alpha-cristobalite SiO$_{2}$ (101) surface carrying 4.9 × 10¹⁴ single silanols/cm², band of the antisymmetric C-H stretch of CH2 bonded to C and Zn (mixed with the antisymmetric C-H stretch of CH3 bonded to C; one mode per cell) at the reacting site after the step Hf-O-H* + ZnEt2 → Hf-O-ZnEt* + C2H6 (earlier: HfCl4 binds at O-H and loses Cl as HCl, then H2O replaces the grafted group's Cl with OH, releasing HCl (three times)), computational cell 1.6 nm² in area | DFT (PBEsol) (remark: such values missed their lab check in r2SCAN+rVV10; another conformer than in r2SCAN+rVV10; the product may have lower forms) | harmonic vibrational frequency 2993 cm-1